| compound | symmetry | system | method | remark | result |
|---|---|---|---|---|---|
| MgKAs (100) | P4/nmm | - | r2SCAN meta-GGA | on (100), next to As, K and Mg | dissociative adsorption barrier of gas-phase H2 (r2SCAN) 0.47 eV; r²SCAN barrier height ΔE‡ for dissociating adsorbed H2 0.55 eV; H2 dissociation TS energy (r2SCAN) 0.47 eV; E_ads(dissociated H2, adjacent fragments, r2SCAN) -0.11 eV |
| BiSn | I-4m2 | - | r²SCAN+rVV10 | - | bulk modulus 54 GPa |
| chalcopyrite SnBeAs2 | - | - | r²SCAN+rVV10 | - | bulk modulus 70 GPa |
| Ga2AgLi | I-4m2 | - | r²SCAN+rVV10 | - | crystallographic density D_x 6.70 g/cc; cohesion energy 2.86 eV atom⁻¹; density of states at the Fermi level 0.291 per eV per atom |
| Co3Pd5 | P4/mmm | - | r2SCAN meta-GGA | - | site magnetic moment (max.) 2.25 μ_B; magnetisation μ_0M 0.84 T; abs(P(E_F)) 64 %; energy of the lowest non-ferromagnetic order relative to the ferromagnetic state 19 meV per magnetic atom |
| Sn3O4 | P21/c | - | r²SCAN+rVV10 | - | formation enthalpy -1.65 eV atom⁻¹ |
| CaCu5 | P6/mmm | - | r2SCAN meta-GGA | - | calculated energy gap 0.00 eV |
| HfLa2O5 | Pnma | - | r2SCAN meta-GGA | - | mean atomic volume 16.4 Å³/atom |
| AgYTe2 | P-421m | neutral Te monovacancy (V_Te) | r²SCAN+rVV10 | - | change in net spin moment caused by a single vacancy 0.00 μ_B |
| CaCdHf2O6 | R3 | neutral O vacancy | r2SCAN meta-GGA | - | change in net spin moment caused by a single vacancy 0.00 μ_B |
| NiNbAs | Pnma | - | DFT (PBEsol) | - | shear modulus 83 GPa; Young's modulus 220 GPa |
| ZrHf3N (100) | Cm | - | r²SCAN+rVV10 | - | surface energy per unit area 2.39 J m-2 |